DFT results

Q: What does r2SCAN meta-GGA give for BaCd₂Bi₂ (#139)?
A: The shear modulus of elasticity is 10 GPa and the Young modulus is 27 GPa.

Task: estimate the r2SCAN meta-GGA result for YNiC₂ (#9).
Answer: shear modulus of elasticity 98 GPa and Young modulus 246 GPa

Task: estimate the r2SCAN+rVV10 result for Rb₂Nb₂O₅S (#99).
Answer: shear modulus of elasticity 32 GPa and Young modulus 82 GPa

Task: estimate the r2SCAN meta-GGA result for ScIr3B (Pm-3m).
Answer: shear modulus of elasticity 131 GPa and Young modulus 337 GPa

Q: What does DFT (PBE) give for Na₂ZnH₄ (#70)?
A: The shear modulus of elasticity is 12 GPa and the Young modulus is 31 GPa.

Task: estimate the r2SCAN+rVV10 result for RbNi₃AlO₈ (#160).
Answer: shear modulus of elasticity 34 GPa and Young modulus 87 GPa

Task: estimate the r2SCAN+rVV10 result for Cr₂Mn₂Ge₂C (#139).
Answer: shear modulus of elasticity 43 GPa and Young modulus 114 GPa

Q: What does r2SCAN+rVV10 give for MgPo (#216)?
A: The shear modulus of elasticity is 11 GPa and the Young modulus is 30 GPa.

Task: estimate the r2SCAN meta-GGA result for Na2SiO3 (C2/m).
Answer: shear modulus of elasticity 94 GPa and Young modulus 230 GPa

Q: What does r2SCAN meta-GGA give for Ce₃Ta₂N₆ (#139)?
A: The shear modulus of elasticity is 87 GPa and the Young modulus is 224 GPa.

Q: What does r2SCAN meta-GGA give for Mn₂Fe₈C (#51)?
A: The shear modulus of elasticity is 56.2 GPa and the Young modulus is 150 GPa.

Task: estimate the r2SCAN meta-GGA result for Heusler LiNi₂Ge (#225).
Answer: shear modulus of elasticity 45 GPa and Young modulus 122 GPa

Q: What does DFT (PBE) give for V₂WReB₄ (#44)?
A: The shear modulus of elasticity is 219 GPa and the Young modulus is 533 GPa.

Q: What does r2SCAN+rVV10 give for SmN (#225)?
A: The shear modulus of elasticity is 116 GPa and the Young modulus is 281 GPa.

Q: What does r2SCAN meta-GGA give for Be₂AlB₂ (#139)?
A: The shear modulus of elasticity is 162 GPa and the Young modulus is 365 GPa.

Q: What does r2SCAN meta-GGA give for CaAuSi (#187) (nonmagnetic calculation)?
A: The shear modulus of elasticity is 32 GPa and the Young modulus is 84 GPa.

Q: What does r2SCAN meta-GGA give for SrCoSi (#129)?
A: The shear modulus of elasticity is 30 GPa and the Young modulus is 74 GPa.

Task: estimate the r2SCAN+rVV10 result for CaIn₂O₄ (#227).
Answer: shear modulus of elasticity 39.5 GPa and Young modulus 108 GPa

Q: What does r2SCAN meta-GGA give for ScAlC (#129)?
A: The shear modulus of elasticity is 91 GPa and the Young modulus is 218 GPa.

Task: estimate the r2SCAN meta-GGA result for K₂LiInF₆ (#225).
Answer: shear modulus of elasticity 25.9 GPa and Young modulus 66 GPa

Task: estimate the r2SCAN meta-GGA result for Ta₂CN (#194).
Answer: shear modulus of elasticity 182 GPa and Young modulus 461 GPa

Task: estimate the r2SCAN meta-GGA result for CrBeB (#62).
Answer: shear modulus of elasticity 197.9 GPa and Young modulus 443 GPa

Task: estimate the r2SCAN meta-GGA result for GdMg7 (Fm-3m).
Answer: shear modulus of elasticity 14 GPa and Young modulus 37 GPa

Task: estimate the r2SCAN meta-GGA result for GdRh₂Si₂ (#139).
Answer: shear modulus of elasticity 99 GPa and Young modulus 248 GPa

Q: What does r2SCAN meta-GGA give for ordered Cs₀.₅Li₀.₅Br (#129)?
A: The shear modulus of elasticity is 6.8 GPa and the Young modulus is 18 GPa.

Q: What does r2SCAN+rVV10 give for CsCuBr₃ (#140)?
A: The shear modulus of elasticity is 10 GPa and the Young modulus is 25.7 GPa.

Q: What does r2SCAN meta-GGA give for CaIr₄Zn₂Ge₂ (#107)?
A: The shear modulus of elasticity is 71 GPa and the Young modulus is 187 GPa.

Q: What does r2SCAN+rVV10 give for ordered K₀.₅Na₀.₅VN₂ (#129)?
A: The shear modulus of elasticity is 43 GPa and the Young modulus is 111 GPa.

Q: What does r2SCAN meta-GGA give for ThIrPtSi2 (P4/nmm)?
A: The shear modulus of elasticity is 41 GPa and the Young modulus is 114 GPa.

Q: What does DFT (PBE) give for Ti6SnSb (Pm-3)?
A: The shear modulus of elasticity is 28 GPa and the Young modulus is 79 GPa.

Q: What does r2SCAN+U give for Be₄Al₅Mo₃O₁₆ (#6)?
A: The shear modulus of elasticity is 127.6 GPa and the Young modulus is 321 GPa.

Task: estimate the r2SCAN meta-GGA result for Ba₃ZnON₂ (#123).
Answer: shear modulus of elasticity 30 GPa and Young modulus 77 GPa